| compound | case | functional | maximum Br–Ga–C valence angle [degrees] |
|---|---|---|---|
| gaseous GaBr3(CO)⁻ | doublet, anion of: tribromo(carbonyl)gallium | ωB97X-D3(BJ) | 114 |